Computed values

| Compound | Symmetry | System | Method | Density of states N(E) averaged over approximately EF ± 0.2 eV [states/eV per atom] |
|---|---|---|---|---|
| NbS3Te3W2 | Cm, #8 | two-dimensional crystal, 3-layer slab | rev-vdW-DF2 | 0.413 |